Simulation summary

| compound | symmetry | system | method | remark | result |
|---|---|---|---|---|---|
| palladium boride (Pd₂B) | Pnnm, no. 58 | (1 1 0) facet, film thickness 13.8 Å | HSE06 | - | density of states N(E) averaged over approximately E_F ± 0.2 eV 0.224 states/eV per atom |
| Ti₂BN (1 0 0) | Cmcm, no. 63 | film thickness 7.8 Å | HSE06 | - | density of states N(E) averaged over approximately E_F ± 0.2 eV 0.318 states/eV per atom |
| ScTi₂Ru₃ intermetallic | P4/mmm, no. 123 | (1 1 0) facet, film thickness 8.7 Å | r²SCAN | doubtful | density of states N(E) averaged over approximately E_F ± 0.2 eV 0.724 states/eV per atom |
| Nb₄AlSiC₂ | P6̄m2, no. 187 | - | HSE06 | - | density of states N(E) averaged over approximately E_F ± 0.2 eV 0.258 states/eV per atom |
| Co2PdNi | P-6m2 | (11-20) surface, 6.4 Å film | HSE06 | doubtful: the cells may be in different spin or electronic states, so their differences needn't come from the stated change | density of states N(E) averaged over approximately E_F ± 0.2 eV 0.169 states/eV per atom; spin polarization ratio near the Fermi energy 48.41 %; largest local spin magnetic moment μ_spin 2.269 Bohr magnetons |
| manganese silver sulfide (MnAg₃S₄) | I4̄2m, no. 121 | (1 0 0) facet, film thickness 14.0 Å | PBEsol | - | density of states N(E) averaged over approximately E_F ± 0.2 eV 0.255 states/eV per atom; spin polarization ratio near the Fermi energy 90.98 %; largest local spin magnetic moment μ_spin 2.199 Bohr magnetons |
| Zr₈Bi intermetallic | I4/mmm, no. 139 | (0 0 1) facet, film thickness 8.4 Å | HSE06 | - | density of states N(E) averaged over approximately E_F ± 0.2 eV 0.925 states/eV per atom |
| MgIrZn intermetallic | I4mm, no. 107 | (1 1 0) facet, film thickness 4.4 Å | r²SCAN | - | density of states N(E) averaged over approximately E_F ± 0.2 eV 0.646 states/eV per atom |
| CuGePSe (112̄0) | R3m, no. 160 | film thickness 17.3 Å | r2SCAN+SOC | - | density of states N(E) averaged over approximately E_F ± 0.2 eV 0.133 states/eV per atom |
| Sc₃RhPd₂Ga₃ intermetallic | P6̄2m, no. 189 | (101̄0) facet, film thickness 19.0 Å | r²SCAN | - | density of states N(E) averaged over approximately E_F ± 0.2 eV 0.622 states/eV per atom |
| MoNi₂Zn intermetallic | P4/mmm, no. 123 | (1 1 0) facet, film thickness 7.4 Å | BEEF-vdW | - | density of states N(E) averaged over approximately E_F ± 0.2 eV 0.717 states/eV per atom |
| calcium palladium platinum germanide (CaPdPtGe₂) | I4̄m2, no. 119 | (1 0 0) facet, film thickness 4.3 Å | HSE12s+SOC | - | density of states N(E) averaged over approximately E_F ± 0.2 eV 0.504 states/eV per atom |
| MgPtIn intermetallic | I4mm, no. 107 | (1 0 0) facet, film thickness 13.9 Å | PBEsol | - | density of states N(E) averaged over approximately E_F ± 0.2 eV 0.278 states/eV per atom |
| hafnium titanium telluride (Hf₂TiTe₆) | R3̄, no. 148 | - | PBEsol | - | density of states N(E) averaged over approximately E_F ± 0.2 eV 0.419 states/eV per atom |
| scandium nickel silicide (Sc₂Ni₆Si) | - | (100) thin film, around 8 Å in thickness, indices relative to the ordered structure's axes, outermost Ni exchanged for Co | r²SCAN | - | density of states N(E) averaged over approximately E_F ± 0.2 eV 0.780 states/eV per atom; spin polarization ratio near the Fermi energy -15.79 %; largest local spin magnetic moment μ_spin 1.552 Bohr magnetons |
| NiCuAl₂ intermetallic | P4/mmm, no. 123 | (1 1 0) facet, film thickness 8.2 Å | LDA (VWN) | - | density of states N(E) averaged over approximately E_F ± 0.2 eV 0.358 states/eV per atom |
| CoNi intermetallic | - | (001) thin film, ~8 Å slab cut parallel to {10-11} of the hexagonal parent structure, with Fe occupying the outermost Co sites | r²SCAN | - | density of states N(E) averaged over approximately E_F ± 0.2 eV 0.919 states/eV per atom; spin polarization ratio near the Fermi energy -69.82 %; largest local spin magnetic moment μ_spin 3.019 Bohr magnetons |
| nickel gallium telluride (Ni₃GaTe₂) | P6₃/mmc, no. 194 | 2D slab, 2-layer-thick film | rVV10 | - | density of states N(E) averaged over approximately E_F ± 0.2 eV 0.689 states/eV per atom |
| nickel silicide (Ni₅Si) | - | (010) thin film, ≈11 Å thick, Ni → Co substitution at the outermost Ni sites | HSE12s | - | density of states N(E) averaged over approximately E_F ± 0.2 eV 0.242 states/eV per atom; spin polarization ratio near the Fermi energy 15.87 %; largest local spin magnetic moment μ_spin 2.248 Bohr magnetons |
| Mg4Au2In | R-3m | (10-11) surface, 4.0 Å film | r²SCAN | doubtful | density of states N(E) averaged over approximately E_F ± 0.2 eV 0.375 states/eV per atom |
| strontium copper zinc germanide (SrCuZnGe₂) | P4/nmm, no. 129 | (1 0 0) facet, film thickness 6.4 Å | PBEsol | doubtful | density of states N(E) averaged over approximately E_F ± 0.2 eV 0.459 states/eV per atom |
| SrGa₂Al intermetallic | Pnma, no. 62 | (0 0 1) facet, film thickness 5.7 Å | WC | - | density of states N(E) averaged over approximately E_F ± 0.2 eV 0.443 states/eV per atom |
| zirconium molybdenum silicide (ZrMoSi) | Pnma, no. 62 | (0 1 0) facet, film thickness 3.5 Å | PBEsol | - | density of states N(E) averaged over approximately E_F ± 0.2 eV 0.817 states/eV per atom |
| CaIr2B2 | - | (010) film, about 9 Å thick | HSE12s | - | density of states N(E) averaged over approximately E_F ± 0.2 eV 0.302 states/eV per atom |
| MnCoPtGa intermetallic | - | (110) thin film, ~8 Å thick | PBEsol | - | density of states N(E) averaged over approximately E_F ± 0.2 eV 0.620 states/eV per atom; spin polarization ratio near the Fermi energy -9.39 %; largest local spin magnetic moment μ_spin 3.732 Bohr magnetons |
| BaY₂Ag₃ intermetallic | - | (110) thin film, around 8 Å in thickness, indices relative to the ordered structure's axes, outermost Ba exchanged for Ca | PBEsol | - | density of states N(E) averaged over approximately E_F ± 0.2 eV 0.955 states/eV per atom |
| HfZr3N2 | Amm2 | (010) surface, 7.6 Å film | HSEsol | - | density of states N(E) averaged over approximately E_F ± 0.2 eV 0.425 states/eV per atom |
| Ti₅RhPd₄ intermetallic | P4/mmm, no. 123 | (1 0 1) facet, film thickness 8.4 Å | r²SCAN | - | density of states N(E) averaged over approximately E_F ± 0.2 eV 1.099 states/eV per atom |
| Sc₄IrBi₂ intermetallic | I4/mcm, no. 140 | (1 0 1) facet, film thickness 12.3 Å | HSE06 | - | density of states N(E) averaged over approximately E_F ± 0.2 eV 0.382 states/eV per atom |
| Ir₆NiGa₅ intermetallic | - | (001) thin film, ≈13-Å-thick layer, film plane {110} in the underlying cubic frame | TM | - | density of states N(E) averaged over approximately E_F ± 0.2 eV 0.491 states/eV per atom; spin polarization ratio near the Fermi energy -14.56 %; largest local spin magnetic moment μ_spin 0.834 Bohr magnetons |
| La₃Ni₂N₃P₂ | I4/mmm, no. 139 | - | vdW-DF3-opt2 | - | density of states N(E) averaged over approximately E_F ± 0.2 eV 0.334 states/eV per atom |
| ScZr₂Bi intermetallic | Cmcm, no. 63 | (0 1 0) facet, film thickness 10.4 Å | HSE06 | - | density of states N(E) averaged over approximately E_F ± 0.2 eV 0.919 states/eV per atom |